First-principles data

Task: estimate the M06-SX result for strontium peroxide [No. 15] (shear strain of +2.25% between the [010] and [001] directions) (remark: doubtful: the differences between the cells may be largely numerical noise or rounding).
Answer: orientationally averaged effective hole mass (harmonic average) 1.577 m_0

Q: What does PBEsol give for EuCo4Sb3 [No. 123]?
A: The crystal density is 8.823 g cm⁻³, the mean nearest-neighbour distance is 2.548 Å, the lattice parameter along the a axis is 4.105 Å, the c-axis length is 8.411 Å and the mean first-shell distance ⟨R⟩ for the Sb site is 2.459 Å.

Task: estimate the PBEsol result for HfZr2TiO8 [No. 21] (ε_biax = +3% in the (010) plane) (remark: without LO-TO splitting).
Answer: highest-frequency Γ mode without LO–TO splitting 759 cm-1

Q: What does MACE-MPA-0 (machine-learned potential) give for K5PdAgO2 [P4/mmm] (+1% uniaxial strain along [001])?
A: The average volume per atom is 30.6 Å^3/atom.